{"compound": "double perovskite Ba₂ZnMoO₆", "system": "at 8 GPa", "method": "DFT (PBE)", "remark": "doubtful", "static k value": 29.0}
{"compound": "tetragonal lead titanate", "space_group": "P4mm", "system": "-1.6% biaxial strain in the (001) plane", "lab value": "unstrained PbTiO3 (tetragonal perovskite, P4mm): static permittivity 200 (298 K)", "method": "DFT (PBEsol)", "static k value": 43.3}
{"compound": "orthorhombic tridymite (silica)", "space_group": "C222₁", "system": "+3% uniaxial strain along [010]", "lab value": "unstrained SiO2 (phase not stated): static permittivity 3.9", "method": "DFT (PBEsol)", "static k value": 4.0}
{"compound": "MgY2S4", "space_group": "Fd-3m", "system": "on the lattice of MgSc2S4", "method": "DFT (PBEsol)", "static k value": 12.6}
{"compound": "Mg₂ZnO₃", "space_group": "P6̄m2", "system": "+2.4% uniaxial strain along [1-100], other dimensions held", "method": "DFT (PBE)", "static k value": 10.4}
{"compound": "ordered Cd₀.₇₅Zn₀.₂₅S₀.₅Se₀.₅", "space_group": "Cmm2", "method": "DFT (PBEsol)", "remark": "doubtful", "static k value": 10.6}
{"compound": "lithium antimonate (LiSbO₃)", "space_group": "R3̄", "system": "on the lattice of LiBiO3", "method": "r2SCAN meta-GGA", "static k value": 13.1}
{"compound": "InGa2P3", "space_group": "Imm2", "system": "at 2 GPa", "method": "DFT (PBEsol)", "static k value": 13.0}
{"compound": "wurtzite gallium phosphide", "space_group": "P6₃mc", "lab value": "GaP (zincblende, F-43m): static permittivity 11.1 (300 K)", "method": "DFT (PBE)", "remark": "doubtful", "static k value": 12.5}
{"compound": "tetragonal lithium metaborate", "system": "-1.5% uniaxial strain along [001]", "method": "DFT (PBEsol)", "remark": "doubtful: the pseudopotential, basis or grid may have caused an error", "static k value": 8.0}
{"compound": "LiH₂N", "space_group": "P4₂/ncm", "method": "PBE+D3(BJ)", "static k value": 6.4}
{"compound": "chalcopyrite BeSiN2", "space_group": "I-42d", "method": "DFT (PBEsol)", "static k value": 8.5}
{"compound": "calcite-type cadmium carbonate", "method": "DFT (PBE)", "static k value": 10.2}
{"compound": "HfSi₅N₈", "space_group": "R3̄m", "system": "on the lattice of GeSi5N8", "method": "r2SCAN meta-GGA", "static k value": 17.6}
{"compound": "cadmium chloride (CdCl₂)", "space_group": "P6₃mc", "method": "PBE+D3(BJ)", "static k value": 7.0}
{"compound": "ordered In₀.₅Sc₀.₅N", "space_group": "P3m1", "system": "on the lattice of InAlN2", "method": "DFT (PBEsol)", "static k value": 10.9}